DFT results

| Compound | Symmetry | Case | observed | Functional | Remark | Surface energy [J/m²] |
|---|---|---|---|---|---|---|
| BaSe$_{3}$(001) slab | Cmcm, #63 | 5.8 Å film | - | r²SCAN | - | 0.21 |
| NiAgBi$_{2}$(11$\bar{2}$0) slab | P$\bar{3}$m1, #164 | 12.9 Å film | - | DFT-LDA | - | 0.97 |
| LaPdCd(10$\bar{1}$0) slab | P$\bar{6}$2m, #189 | 13.2 Å film | - | HSE | doubtful: it includes the strain energy of another functional's geometry | 1.08 |
| HgZnSSe | Pm | (010) surface, 10.1 Å film | - | r2SCAN+SOC | doubtful: it includes the strain energy of another functional's geometry | 0.25 |
| Li$_{2}$HgHF$_{6}$(100) slab | C2/m, #12 | 11.2 Å film | - | r²SCAN | - | 0.27 |
| CaPtH4(100) surface | Immm | 9.6 Å thick film | - | PET-MAD-S 1.6 (machine-learned potential) | - | 0.61 |
| Ga-III(001) slab | - | 11.2 Å film | Ga (Cmce): mean surface energy 0.77 J/m² (293 K) | DFT-LDA | - | 0.58 |
| KTlCdSnTe$_{4}$(010) slab | I222, #23 | 4.2 Å film | - | r2SCAN+SOC | - | 0.21 |
| LaCo$_{4}$B$_{4}$(001) slab | P4$_{2}$/n, #86 | 3.8 Å film | - | GGA-PBEsol | - | 2.78 |
| Ti$_{2}$Cu$_{3}$Al(010) slab | Cmmm, #65 | 12.7 Å film | - | r²SCAN | - | 2.01 |
| GdScGe | I4/mmm | (100) surface, 6.3 Å film | - | HSE | doubtful: it includes the strain energy of another functional's geometry | 1.35 |
| SrGeF6 | R-3m | (11-20) surface, 7.1 Å film | - | HSEsol | doubtful: it includes the strain energy of another functional's geometry | 0.20 |
| MgNbZn$_{2}$(110) slab | P4/mmm, #123 | 4.1 Å film | - | DFT-LDA | doubtful: it includes the strain energy of another functional's geometry | 1.60 |
| CsO$_{3}$Br(11$\bar{2}$0) slab | R3m, #160 | 6.4 Å film | - | MS1 | doubtful: it includes the strain energy of another functional's geometry | 0.15 |
| MnFe4 | Fmmm | (001) surface, 9.9 Å film | - | DFT-LDA | doubtful: it includes the strain energy of another functional's geometry | 3.30 |
| Co5Ni | P-62m | (10-10) surface, 14.8 Å film | - | HSE | doubtful: it includes the strain energy of another functional's geometry | 0.80 |
| CdHg$_{2}$S$_{2}$Se(010) slab | Cmc2$_{1}$, #36 | 10.9 Å film | - | r²SCAN | - | 0.24 |
| InGa$_{2}$As$_{2}$Sb(010) slab | Cm, #8 | 4.2 Å film | - | PET-OMat-S (machine-learned potential) | - | 0.37 |
| MgMnCu$_{2}$S$_{4}$(100) slab | I$\bar{4}$2m, #121 | 13.3 Å film | - | GGA-PBEsol | - | 0.82 |
| In$_{5}$P$_{2}$Sb$_{3}$(010) slab | Immm, #71 | 11.5 Å film | - | r²SCAN | - | 0.24 |
| NaCeSe$_{2}$(11$\bar{2}$0) slab | R$\bar{3}$m, #166 | 12.7 Å film | - | GGA-PBEsol | - | 0.74 |
| CuTeSe | P213 | (110) surface, 8.9 Å film | - | HSE | doubtful: it includes the strain energy of another functional's geometry | 0.20 |
| FeRh$_{5}$Ga$_{4}$(110) slab | P4/mmm, #123 | 8.4 Å film | - | GGA-PBEsol | - | 1.67 |
| Mg$_{2}$CdZnSe$_{4}$(010) slab | Cm, #8 | 8.3 Å film | - | MACE-MPA-0 (machine-learned potential) | - | 0.32 |